Calculated properties

The Pd interstitial in Al7GaN8 (space group No. 8) (ordered alloy) was studied in r2SCAN with HSE06 band edges (remark: a lower state may be missing; less sure for a partly filled d or f shell; the host's gap may be too narrow), where its (2−/1−) level relative to the valence band maximum equals 4.90 eV and its (2−/1−) level's depth below the conduction band minimum equals 0.33 eV.